Calculations on Pb3SnSe2S2 (space group Pmm2) (1 + 1 superlattice) with DFT (PBEsol) yield a highest zone-centre vibration of the computed cell of 196.1 cm⁻¹. Calculations on Ti₃Nb₃Si₂ (space group No. 25) (1/1 superlattice) with PET-MAD-S 1.6 (machine-learned potential) yield a highest zone-centre vibration of the computed cell of 348.5 cm⁻¹. Calculations on NbTaCo₃Ag (space group No. 160) with MACE-MPA-0 (machine-learned potential) yield a highest zone-centre vibration of the computed cell of 328.5 cm⁻¹. Calculations on ordered KAu₂As₀.₅P₀.₅ (space group No. 82) (1/1 superlattice) with PET-OMat-S (machine-learned potential) yield a highest zone-centre vibration of the computed cell of 429.9 cm⁻¹. With PET-MAD-S 1.6 (machine-learned potential), we obtain for PbSn₂S₂Te (space group No. 36) a highest zone-centre vibration of the computed cell of 237.8 cm⁻¹. With PET-MAD-S 1.6 (machine-learned potential), we obtain for BaSrS6 (space group C2) (1 + 1 superlattice) a highest zone-centre vibration of the computed cell of 475.0 cm⁻¹. Calculations on Sr2Au3Al4As (space group P-4m2) with PET-OMat-S (machine-learned potential) yield a highest zone-centre vibration of the computed cell of 295.1 cm⁻¹. With PET-MAD-S 1.6 (machine-learned potential), we obtain for AuGaS₂ (space group No. 122) a highest zone-centre vibration of the computed cell of 352.6 cm⁻¹. Calculations on SrNiS₃ (space group No. 194) with DFT (PBEsol) yield a highest zone-centre vibration of the computed cell of 358.3 cm⁻¹. Calculations on Bi₄Se₂S (space group No. 166) with GFN1-xTB (tight binding) yield a highest zone-centre vibration of the computed cell of 288.1 cm⁻¹. With MACE-MPA-0 (machine-learned potential), we obtain for La2Ir3NiAs2P2 (space group P-4m2) (1 + 1 superlattice) a highest zone-centre vibration of the computed cell of 292.1 cm⁻¹. Calculations on SrAuSnPb (space group No. 38) (1/1 superlattice) with PET-OMAD-S (machine-learned potential) yield a highest zone-centre vibration of the computed cell of 168.4 cm⁻¹. Calculations on Mo₂NiPt (space group No. 25) (1/1 superlattice) with SevenNet-0 (machine-learned potential) yield a highest zone-centre vibration of the computed cell of 200.9 cm⁻¹. With PET-OMAD-S (machine-learned potential), we obtain for SrCdSb₂ (space group No. 129) a highest zone-centre vibration of the computed cell of 155.9 cm⁻¹. Calculations on Mo₃Rh (space group No. 223) with DFT (PBEsol) yield a highest zone-centre vibration of the computed cell of 283.7 cm⁻¹, a Poisson's ratio (Hill average) of 0.333, a longitudinal speed of sound in a polycrystal of 6.280 km/s, a transverse speed of sound in a polycrystal of 3.140 km/s and an elastic Debye temperature of 425.8 K. With MACE-MPA-0 (machine-learned potential), we obtain for ZrPtNiCd (space group No. 216) a highest zone-centre vibration of the computed cell of 163.4 cm⁻¹.